First-principles data

[r2SCAN+D3(BJ)] Hf4ZrS10 in C2/m, +3% shear strain between [010] and [001]: ⟨dNN⟩ = 2.526 Å, min. Zr–1NN distance = 2.543 Å, maximum distance from Zr to its first-shell neighbors = 2.570 Å
[r2SCAN] Au2Pt7 in P-31m, at the lattice parameters of Ru2Pt7: ⟨dNN⟩ = 2.743 Å, mean Au-site bond distance (CN = 12) = 2.767 Å
[r2SCAN] β-gallium(III) selenide, [100], [010] shear strain component = +3.6%: ⟨dNN⟩ = 2.384 Å, min. Ga–1NN distance = 2.335 Å, maximum distance from Ga to its first-shell neighbors = 2.475 Å
[r2SCAN+rVV10] rhenium hexachloride in P-31m, (0001)-plane biaxial strain: +2%, cell clamped out of plane: ⟨dNN⟩ = 2.286 Å, min. Re–1NN distance = 2.286 Å, maximum distance from Re to its first-shell neighbors = 2.286 Å
[HSE06] KCO2H in Cmcm, (100)-plane biaxial strain: +2%, cell clamped out of plane: ⟨dNN⟩ = 1.522 Å, min. K–1NN distance = 2.878 Å, maximum distance from K to its first-shell neighbors = 3.598 Å
[HSE06+D3] In3GaTeSe3 in R3m, uniaxial [11-20] strain of -2.4%, laterally clamped: ⟨dNN⟩ = 2.636 Å, min. Se–1NN distance = 2.522 Å, maximum distance from Se to its first-shell neighbors = 2.637 Å
[r2SCAN] GeSc2S2Te2 in Imm2, +1.5% uniaxial strain along [010], other dimensions held: ⟨dNN⟩ = 2.576 Å, min. Sc–1NN distance = 2.513 Å, maximum distance from Sc to its first-shell neighbors = 2.970 Å
[HSE06+D3] TiPt2S2Se4 in Cm, at the lattice parameters of ZrPt2S2Se4: ⟨dNN⟩ = 2.434 Å, mean Ti-site bond distance (CN = 6) = 2.507 Å
[r2SCAN] Nb2Ga in I4/mmm, at the lattice parameters of Nb2Sn: ⟨dNN⟩ = 2.930 Å, mean Ga-site bond distance (CN = 10) = 2.956 Å
[r2SCAN] YSc6InN8 in C2/m, +3% biaxial strain in the (001) plane, other dimensions held: ⟨dNN⟩ = 2.272 Å, min. In–1NN distance = 2.264 Å, maximum distance from In to its first-shell neighbors = 2.453 Å
[HSE06] corundum-type gallium oxide, [0001], [11-20] shear strain component = +0.75%: ⟨dNN⟩ = 1.924 Å, min. O–1NN distance = 1.923 Å, maximum distance from O to its first-shell neighbors = 2.088 Å
[r2SCAN] CrRhPd6 in P4/mmm, (110)-plane biaxial strain: -3%, cell clamped out of plane (remark: doubtful): ⟨dNN⟩ = 2.671 Å, min. Pd–1NN distance = 2.658 Å, maximum distance from Pd to its first-shell neighbors = 2.720 Å
[r2SCAN+D3(BJ)] WTiMo2S8 in Imm2, uniaxial [001] strain of +2.4%, laterally clamped: ⟨dNN⟩ = 2.405 Å, min. Mo–1NN distance = 2.409 Å, maximum distance from Mo to its first-shell neighbors = 2.435 Å
[PBEsol] Sr2UCu2S5 in C2/m, uniaxial [001] strain of +3%, laterally clamped: ⟨dNN⟩ = 2.474 Å, min. U–1NN distance = 2.652 Å, maximum distance from U to its first-shell neighbors = 2.718 Å
[r2SCAN] Ga4BAs4Sb in R3m, on the lattice of Ga4BP4Sb: ⟨dNN⟩ = 2.322 Å, mean As-site bond distance (CN = 4) = 2.347 Å
[r2SCAN] In6AlSb7 in R3m, uniaxial [0001] strain of +2%, laterally clamped: ⟨dNN⟩ = 2.817 Å, min. In–1NN distance = 2.840 Å, maximum distance from In to its first-shell neighbors = 2.883 Å